{"compound": "parallel bilayer of WSi2N4 with its upper layer shifted 1/6 of the cell's long diagonal from AbBcBbA AbBcBbA stacking", "system": "under a vertical pressure of 2 GPa, sites lettered from the bottom, anions in capitals, AbBcBbA BcCaCcB is at 1/3", "method": "r2SCAN+rVV10", "remark": "not checked against measurements", "energy (enthalpy) relative to AbBcBbA BcCaCcB stacking [meV per unit cell]": 60.16, "interlayer gap Δz between the interfacial atomic planes [angstrom]": 3.070, "electrostatic potential jump from the vacuum below to the vacuum above [mV]": 43.1}